crystal & symmetry & functional & shear modulus (Hill average) [GPa] & Young's modulus (Hill average) [GPa] & elastic constant C11 [GPa] & elastic constant C12 [GPa] & elastic constant C13 [GPa] & elastic constant C33 [GPa] \\
\hline
Ge2LaPt2Zr & No. 164 & SevenNet-l3i5 (machine-learned potential) & 30.72 & 84.64 & 196.4 & 124.3 & 86.85 & 116.6 \\